crystal & space group & system & method & remark & result \\
\hline
Ni2GeSi & Pmn2_1, No. 31 & biaxially strained by +2% in the (001) plane & DFT-LDA & - & electronic DOS in a window of about ±0.2 eV centered on the Fermi energy 0.268 states/eV per atom \\
InGa2N3 & P3m1 & +4.5% shear strain between [11-20] and [0001] & HSE06@PBE & - & calculated E_gap 1.33 eV \\
InGaS2 & - & sheet, on the lattice of InGaSe2 & DFT (PBEsol) & doubtful & directional harmonic mean hole mass ⟨1/m_h*⟩⁻¹ 2.189 m_e \\
TaNb2WCo8 & R3m & spins alternating (11-20) planes & DFT (PBE) & - & net magnetization 0.00 μB per atom \\